{"compound": "O-covered Mo(110) (0.50 ML, threefold sites, 2×1)", "system": "surface O atom (bonded to 3 Mo, and to Si of the adsorbate; 0.3 Å above the adsorbate-free surface's top heavy atom) beside reacted SiH4 (split into SiH3 (on O) and H (on Mo)), coverage 0.89 per nm²", "method": "r²SCAN+rVV10", "remark": "other products may be lower", "shortest O-Mo bond distance [angstrom]": 2.13, "O-Mo bond length (max) [angstrom]": 2.22, "surface–adsorbate O–Si bond length [angstrom]": 1.68}